Compound & Symmetry & Functional & ΔE$_{mix}$ vs. P21/c LiH$_4$PCO$_3$ and P21/c LiH$_4$AsCO$_3$ [meV/atom] \\
\hline
Li2H8AsPC2O6 & P21 & HSE06+D3 & 0.887 \\